Simulation summary

half-Heusler TiNiSb
functional: DFT-r2SCAN
width of the hyperbolic energy window: 0.00 eV
chroma in the L*a*b* color space: 4
color coordinate L*: 74
a* (redness/greenness): -2
b* value: -3
smallest principal plasma frequency ħω_p: 1.89 eV

Pd3Ga2Al3Si (Imm2)
functional: DFT-r2SCAN
width of the hyperbolic energy window: 0.00 eV
chroma in the L*a*b* color space: 37
color coordinate L*: 85
a* (redness/greenness): 6
b* value: 37
smallest principal plasma frequency ħω_p: 6.88 eV

Li2RhAs (No. 216)
functional: DFT-r2SCAN
width of the hyperbolic energy window: 0.00 eV
chroma in the L*a*b* color space: 7
color coordinate L*: 77
a* (redness/greenness): -6
b* value: -1
smallest principal plasma frequency ħω_p: 6.35 eV

YCu2Si2 (No. 139)
functional: DFT-r2SCAN
width of the hyperbolic energy window: 0.00 eV
chroma in the L*a*b* color space: 4
color coordinate L*: 75
a* (redness/greenness): 4
b* value: 0.00
smallest principal plasma frequency ħω_p: 5.07 eV

Li2NiGe (F-43m)
functional: DFT-r2SCAN
width of the hyperbolic energy window: 0.00 eV
chroma in the L*a*b* color space: 23
color coordinate L*: 81
a* (redness/greenness): 1
b* value: 23
smallest principal plasma frequency ħω_p: 6.83 eV

MgPtSn (P63mc)
functional: DFT-r2SCAN
width of the hyperbolic energy window: 0.00 eV
chroma in the L*a*b* color space: 3
color coordinate L*: 75
a* (redness/greenness): 1
b* value: 3
smallest principal plasma frequency ħω_p: 6.49 eV

PtSn4 (Ccce)
functional: DFT-r2SCAN
width of the hyperbolic energy window: 0.00 eV
chroma in the L*a*b* color space: 1
color coordinate L*: 85
a* (redness/greenness): 0.00
b* value: -1
smallest principal plasma frequency ħω_p: 3.66 eV

BaMg4Pt (No. 63)
functional: r²SCAN+rVV10
width of the hyperbolic energy window: 0.00 eV
chroma in the L*a*b* color space: 6
color coordinate L*: 86
a* (redness/greenness): -1
b* value: 6
smallest principal plasma frequency ħω_p: 3.19 eV

BaZn5 (No. 191)
functional: DFT-r2SCAN
width of the hyperbolic energy window: 0.00 eV
chroma in the L*a*b* color space: 4
color coordinate L*: 85
a* (redness/greenness): -1
b* value: -4
smallest principal plasma frequency ħω_p: 5.02 eV

CaPtSi (No. 62)
functional: r²SCAN+rVV10
width of the hyperbolic energy window: 0.00 eV
chroma in the L*a*b* color space: 17
color coordinate L*: 76
a* (redness/greenness): 1
b* value: 17
smallest principal plasma frequency ħω_p: 3.51 eV

Pt2PdSi (No. 140)
functional: DFT-r2SCAN
width of the hyperbolic energy window: 0.00 eV
chroma in the L*a*b* color space: 5
color coordinate L*: 80
a* (redness/greenness): -2
b* value: 5
smallest principal plasma frequency ħω_p: 2.60 eV

rock salt InSb (No. 225)
functional: r²SCAN+rVV10
width of the hyperbolic energy window: 0.00 eV
chroma in the L*a*b* color space: 2
color coordinate L*: 91
a* (redness/greenness): -2
b* value: 2
smallest principal plasma frequency ħω_p: 7.80 eV